Calculated properties

* zb-AlN:B,Gd with B on 12.5% and Gd on 12.5% of cation sites, stress-free, one quasi-random Al36B6Gd6N48 cell: HSE06 on r2SCAN+rVV10 geometries (remark: not checked against measurements; 4f levels left out) highest filled level relative to the wurtzite phase's (aligned at the anions) 0.04 eV, lowest empty level relative to the wurtzite phase's (aligned at the anions) -0.38 eV
* Mn-doped layered hexagonal ZnO (4.17% of cation sites, layers held flat), stress-free, one quasi-random Zn46Mn2O48 cell: HSE06 on r2SCAN+rVV10 geometries (remark: not checked against measurements) highest filled level relative to the wurtzite phase's (aligned at the anions) 0.37 eV, lowest empty level relative to the wurtzite phase's (aligned at the anions) 0.05 eV
* Be/Si co-doped rocksalt GaN with 16.7% Be and 16.7% Si on the cation sites, stress-free, one quasi-random Ga32Be8Si8N48 cell: HSE06 on r2SCAN+rVV10 geometries (remark: not checked against measurements) highest filled level relative to the wurtzite phase's (aligned at the anions) -0.22 eV, lowest empty level relative to the wurtzite phase's (aligned at the anions) -1.01 eV
* zb-ZnO:Li,In with Li on 25% and In on 25% of cation sites, stress-free, one quasi-random Zn24Li12In12O48 cell: HSE06 on r2SCAN+rVV10 geometries (remark: not checked against measurements) highest filled level relative to the wurtzite phase's (aligned at the anions) 0.18 eV, lowest empty level relative to the wurtzite phase's (aligned at the anions) -0.16 eV
* AlN, layered hexagonal, buckling suppressed by constraint, cation-site dopants Ga (16.7%) and La (16.7%), stress-free, one quasi-random Al32Ga8La8N48 cell: HSE06 on r2SCAN+rVV10 geometries (remark: not checked against measurements) highest filled level relative to the wurtzite phase's (aligned at the anions) 0.41 eV, lowest empty level relative to the wurtzite phase's (aligned at the anions) -0.24 eV
* Al0.75Sc0.25N, layered hexagonal, buckling suppressed by constraint, cation-site dopants Ca (8.33%) and Hf (8.33%), stress-free, one quasi-random Al28Sc12Hf4Ca4N48 cell: HSE06 on r2SCAN+rVV10 geometries (remark: not checked against measurements) highest filled level relative to the wurtzite phase's (aligned at the anions) 0.48 eV, lowest empty level relative to the wurtzite phase's (aligned at the anions) -0.27 eV
* zinc blende AlN with Be on 12.5% of the cation sites and Ge on 12.5% of the cation sites, stress-free, one quasi-random Al36Be6Ge6N48 cell: HSE06 on r2SCAN+rVV10 geometries (remark: not checked against measurements) highest filled level relative to the wurtzite phase's (aligned at the anions) -0.33 eV, lowest empty level relative to the wurtzite phase's (aligned at the anions) -0.64 eV